We ran HSE06 on RbCrVCl6 [P-31c] and found that its theoretical band-gap energy is 2.05 eV. When IrO₈SSe [Cm] is calculated with LDA, the theoretical band-gap energy is 0.00 eV. When Sc₄Se₃Sn [Cmmm] is calculated with MVS, the theoretical band-gap energy is 0.00 eV. We ran LDA on Au₂InSn [P4/mmm] (same cell size and shape as Au₂AgSn) and found that its theoretical band-gap energy is 0.00 eV. When B₂MoNb [Amm2] is calculated with M06-SX, the theoretical band-gap energy is 0.00 eV. When ordered Cd₀.₆Zn₀.₄S₀.₂Te₀.₈ [Cm] is calculated with r2SCAN, the theoretical band-gap energy is 1.20 eV. We ran HSE12+SOC on ordered Sn₀.₇₅Ge₀.₂₅ [I4̄2d] (same cell size and shape as Sn₃Pb) and found that its theoretical band-gap energy is 0.00 eV. When C₂₄H₁₈N₆ [P1̄] is calculated with HSE06+D3(BJ), the theoretical band-gap energy is 0.47 eV. When CdTiN2 [P3m1] (on the lattice of ZnTiN2) is calculated with r²SCAN+rVV10, the theoretical band-gap energy is 1.74 eV. We ran HSE06 on Ga2Se2Te [I41md] and found that its theoretical band-gap energy is 2.66 eV. We ran HSE06+D3 on sulfur [C2/c] and found that its theoretical band-gap energy is 2.97 eV. In experiments on S (orthorhombic, Fddd), the band gap is 2.6 eV. We ran PBEsol on Cs₂NaO₄Sb [I4̄] and found that its theoretical band-gap energy is 2.72 eV. When AsO₈Sc₂V [Amm2] (+2.25% biaxial (001) strain at constant perpendicular cell length) is calculated with GW (G0W0 from PBEsol), the theoretical band-gap energy is 5.62 eV. We ran MVS on Al₃Nb₂Ni [P6₃/mmc] ((101̄0) biaxial strain, ε = +2.4%) and found that its theoretical band-gap energy is 0.00 eV. We ran HSE06 on Ba3ScRu2O9 [P-3m1] and found that its theoretical band-gap energy is 0.00 eV. When Pb4Sn3S7 [Imm2] is calculated with GAM, the theoretical band-gap energy is 0.22 eV. We ran HSE06 on InMgSb [R3m] (-3.6% biaxial (0001) strain at constant perpendicular cell length) and found that its theoretical band-gap energy is 0.00 eV. We ran HSE06 on WC2 [R-3m] and found that its theoretical band-gap energy is 0.00 eV. When ordered BaHf₀.₅Zr₀.₅F₆ [C222] ((100) biaxial strain, ε = +0.5%) is calculated with M08-SO, the theoretical band-gap energy is 12.32 eV. We ran PBEsol+D3(BJ) on C4H5BrClN3 [P-1] (at 1.5 GPa) and found that its theoretical band-gap energy is 2.20 eV. We ran PBEsol on Ba₂Br₂Fe₂OSe₂ [I4/mmm] and found that its theoretical band-gap energy is 0.00 eV. We ran evGW0@r²SCAN on AsO₆PbSb [P312] and found that its theoretical band-gap energy is 4.50 eV. When MnN [I4/mmm] (-1% biaxial strain in the (100) plane) is calculated with PBEsol+DMFT, the theoretical band-gap energy is 0.00 eV. We ran r2SCAN on La₅Pb₃Zn [P6₃/mcm] ((0001) biaxial strain, ε = +1.6%) and found that its theoretical band-gap energy is 0.00 eV. When AsTe [C2/c] (at 3 GPa) is calculated with LDA, the theoretical band-gap energy is 0.00 eV. When Cu₂S₂Se₂TiZn [Fmm2] is calculated with r2SCAN, the theoretical band-gap energy is 0.58 eV. We ran SCAN on CN₂OSe₂ [P2₁2₁2₁] (at 4 GPa) and found that its theoretical band-gap energy is 0.66 eV. We ran HSE06 on NbPtS₆Sn [P3m1] ([11̄00], [112̄0] shear strain component = +1.12%) and found that its theoretical band-gap energy is 0.00 eV. When GaSe [Fm-3m] is calculated with WC, the theoretical band-gap energy is 0.00 eV. In experiments on GaSe (phase not stated), the band gap is 2.1 eV (indirect). When pyrochlore Bi2Sn2O7 [Fd-3m] is calculated with M08-SO, the theoretical band-gap energy is 6.25 eV. Measurements on Bi2Sn2O7 (phase not stated) find an optical gap of 2.75 eV (Tauc plot, hydrothermal powder, UV-vis diffuse reflectance). We ran LDA on PSb₂Sc₄Te [P4/mmm] and found that its theoretical band-gap energy is 0.00 eV. When OsCl4 [Cmmm] (+2% biaxial strain in the (001) plane, other dimensions held) is calculated with BEEF-vdW, the theoretical band-gap energy is 0.72 eV.